Calculated properties

| crystal | space group | functional | total magnetic moment per atom [μB per atom] |
|---|---|---|---|
| GeSi8As7 | P-3m1 | DFT-r2SCAN | 0.00 |
| LuCdF5 | Cc | PBE0 | 0.00 |
| chalcopyrite CdSiAs2 | I-42d | DFT-r2SCAN | 0.00 |
| gadolinium aluminum niobium oxide (GdAlNb₂O₆) | Ima2 | DFT-r2SCAN | 0.00 |
| Mg₂BN₂Cl | P6₃/mmc | DFT-HSE06 | 0.00 |
| silver iridium sulfide (Ag₃Ir₅S₉) | P3̄1m | DFT-HSE06 | 0.00 |
| magnesium beryllium nitride (MgBe₅N₄) | P6₃mc | DFT-HSE06 | 0.00 |
| selenious anhydride | R3̄ | r2SCAN+rVV10 | 0.00 |
| yttrium tantalum iridium antimonide (YTaIr₂Sb₂) | I4̄2d | DFT-r2SCAN | 0.00 |
| TaPt₂ intermetallic | Cmcm | DFT-r2SCAN | 0.00 |
| vanadium tungsten carbide (V₂WC₃) | P6₃/mmc | DFT-PBEsol | 0.00 |
| Zn7GaCrSn3ON11 | Pmn21 | MS2 | 0.00 |
| CaMgP₂Se₆ | R3 | rev-vdW-DF2 | 0.00 |
| Cs4ZnGa2SnTe8 | P2 | DFT-r2SCAN | 0.00 |
| BPH₄ | Pmn2₁ | r2SCAN+rVV10 | 0.00 |
| ordered ZnTe₀.₅Se₀.₅ | P4̄m2 | r2SCAN+rVV10 | 0.00 |
| niobium rhodium boride (Nb₂RhB₂) | P4/mnc | DFT-r2SCAN | 0.00 |
| RbBaBi intermetallic | P4/nmm | DFT-r2SCAN | 0.00 |
| ordered Mg₀.₂₅Hg₀.₇₅ | Pm3̄m | DFT-r2SCAN | 0.00 |
| lutetium oxysulphate | C2/c | DFT-r2SCAN | 0.00 |
| IrPTe | Pca2₁ | DFT-r2SCAN | 0.00 |
| Zn₂BeSi₃N₆ | Pna2₁ | DFT-HSE06 | 0.00 |
| Au₃Hg intermetallic | P3̄m1 | DFT-r2SCAN | 0.00 |
| lithium ruthenium nitride (LiRu₇N) | Amm2 | DFT-r2SCAN | 0.00 |